Compound, Case, Functional, Remark, Result
"reaction in which HF₂⁻, accompanied by NH₄⁺, splits the Si–N bond of the silicon nitride model fragment Si(NH₂)(OH)₂-N(SiH₃)₂ in an aqueous medium", "3 extra explicit H2O, [preassociated etchant] = 1 M, associative mechanism", LC-ωPBE-D3(BJ)/SMD//B3LYP-D4, this method missed its lab check, "G(INT3, adduct) − G(separated reactants) at 25 °C -6.5 kJ/mol; fourth transition-state free energy with respect to infinitely separated reactants (silicon–nitrogen bond cleavage, 25 °C) 2.7 kJ/mol; ΔG of the product complex vs. separated reactants (25 °C) -40.8 kJ/mol"
Si–N bond cleavage in water of the SiON model cluster Si(OSiH₃)₂(NH₂)–NHSiH₃ by F⁻ accompanied by NH₄⁺, "3 extra explicit H2O, [preassociated etchant] = 1 M, associative mechanism", PBE0-D3(BJ)/SMD//B3LYP-D4, this method missed its lab check, "G(INT3, adduct) − G(separated reactants) at 25 °C 32.6 kJ/mol; ΔG_TS4 relative to the sum of the isolated reactants (H transfer, T = 25 °C) 34.2 kJ/mol; relative Gibbs energy of intermediate 4 (adduct, 25 °C, separated reactants taken as zero) 28.1 kJ/mol; free energy of the fifth transition state (hydrogen transfer) with respect to the isolated reactants at 25 °C 25.6 kJ/mol; free energy of intermediate 5 (adduct) at 25 °C with respect to the separated reactants -0.1 kJ/mol; Gibbs free energy of TS6 (Si-N bond cleavage) relative to the separated reactants at 25 °C 15.7 kJ/mol"
H₃O⁺-assisted Si–O bond scission by HF in the hafnium silicate cluster SiF₃-OHf(OH)₃ in water, "3 extra explicit H2O, [preassociated etchant] = 1 M, associative mechanism", r2SCAN-D4/SMD//B3LYP-D4, "this method missed its lab check; includes the metal's uptake of water; the metal may hold too few waters; forms with a further bridge, which can be much lower, were left out", "G(INT3, adduct) − G(separated reactants) at 25 °C -71.4 kJ/mol; free-energy change at 25 °C on going from the separated reactants to the fourth transition state (in which Si–O breaks and H is transferred) -41.8 kJ/mol; ΔG of the product complex vs. separated reactants (25 °C) -62.1 kJ/mol"
the aqueous cleavage of the Si-N bond of Si(NHSiH3)2(NH2)-NHSiH3 (a cluster model of silicon nitride) by HF2⁻, "3 further explicit waters, etchant at 1 mol/L, associative path", PBE0-D3(BJ)/SMD//B3LYP-D4, this method missed its lab check, "G(INT3, adduct) − G(separated reactants) at 25 °C 45.6 kJ/mol; relative Gibbs energy of intermediate 4 (adduct, 25 °C, separated reactants taken as zero) 15.8 kJ/mol"
titanium silicate model compound SiF₃-OTi(OH)₃ undergoing Si–O cleavage by HF₂⁻ in aqueous medium, "associative attack at 1 molar etchant, with 3 more water molecules included explicitly", LC-ωPBE-D3(BJ)/SMD//B3LYP-D4, "this method missed its lab check; includes the metal's uptake of water; the metal may hold too few waters; forms with a further bridge, which can be much lower, were left out", "G(INT3, adduct) − G(separated reactants) at 25 °C -45.9 kJ/mol; fourth transition-state free energy with respect to infinitely separated reactants (silicon–oxygen bond cleavage, 25 °C) 9.0 kJ/mol; ΔG of the product complex vs. separated reactants (25 °C) -33.0 kJ/mol"
Si–N bond cleavage in the silicon oxynitride cluster model Si(OSiH₃)(NH₂)₂-NHSiH₃ by H₂F₃⁻ in aqueous solution, "associative attack at 1 molar etchant, with 3 more water molecules included explicitly", PBE0-D3(BJ)/SMD//B3LYP-D4, this method missed its lab check, "G(INT3, adduct) − G(separated reactants) at 25 °C -71.3 kJ/mol; relative Gibbs energy of intermediate 4 (adduct, 25 °C, separated reactants taken as zero) -31.6 kJ/mol; free energy of the fifth transition state (hydrogen transfer) with respect to the isolated reactants at 25 °C -29.4 kJ/mol; free energy of intermediate 5 (adduct) at 25 °C with respect to the separated reactants -27.7 kJ/mol; Gibbs free energy of TS6 (Si-N bond cleavage) relative to the separated reactants at 25 °C -14.6 kJ/mol; ΔG of the product complex vs. separated reactants (25 °C) -87.2 kJ/mol"
"aqueous HO₂⁻ oxidation of Si–H in SiH(NH₂)₂-H, a hydrogen-rich nitride or polysilazane cluster model", "1 M etchant, +3 explicit H2O, multi-step oxidation", LC-ωPBE-D3(BJ)/SMD//B3LYP-D4, this method missed its lab check, "G(INT3, adduct) − G(separated reactants) at 25 °C -17.1 kJ/mol; Gibbs energy of the fourth transition state relative to the separated reactants (H-O forms, Si-H breaks, O-O breaks and H transfer, 25 °C) 76.9 kJ/mol; ΔG of the product complex vs. separated reactants (25 °C) -436.3 kJ/mol"
Si–N bond cleavage in the silicon nitride cluster model Si(NHSiH₃)(NH₂)₂-NHSiH₃ by HF with HCl in aqueous solution, "3 extra explicit H2O, [preassociated etchant] = 1 M, associative mechanism", r2SCAN-D4/SMD//B3LYP-D4, this method missed its lab check, "G(INT3, adduct) − G(separated reactants) at 25 °C -119.5 kJ/mol; fourth transition-state free energy with respect to infinitely separated reactants (silicon–nitrogen bond cleavage, 25 °C) -112.7 kJ/mol; ΔG of the product complex vs. separated reactants (25 °C) -126.5 kJ/mol"
"aqueous Ti(OH)F₂-OTi(OH)₃ + HF₂⁻ reaction (Ti–O cleavage, TiO₂ cluster model)", "extra explicit waters: 3, etchant: 1 M, path: new group binds to the metal first", ωB97M-V/SMD//B3LYP-D4, "this method missed its lab check; includes the metal's uptake of water; the metal may hold too few waters; forms with a further bridge, which can be much lower, were left out", "Gibbs free energy of the third intermediate (bond intact, new non-water ligand on the metal) relative to the separated reactants at 25 °C -68.1 kJ/mol; fourth transition-state free energy with respect to infinitely separated reactants (titanium–oxygen bond cleavage, 25 °C) -30.2 kJ/mol; ΔG of the product complex vs. separated reactants (25 °C) -61.9 kJ/mol"
water attack facilitated by NH₃(aq) on the SiN_x model cluster Si(NH₂)F₂-NHSiH₃ with rupture of the Si–N bond, "associative attack at 1 molar etchant, with 3 more water molecules included explicitly", r2SCAN-D4/SMD//B3LYP-D4, this method missed its lab check, "G(INT3, adduct) − G(separated reactants) at 25 °C -11.3 kJ/mol; relative Gibbs energy of intermediate 4 (adduct, 25 °C, separated reactants taken as zero) -17.1 kJ/mol; free energy of intermediate 5 (adduct) at 25 °C with respect to the separated reactants -36.8 kJ/mol; Gibbs free energy of TS6 (Si-N bond cleavage) relative to the separated reactants at 25 °C -21.6 kJ/mol; ΔG of the product complex vs. separated reactants (25 °C) -53.2 kJ/mol"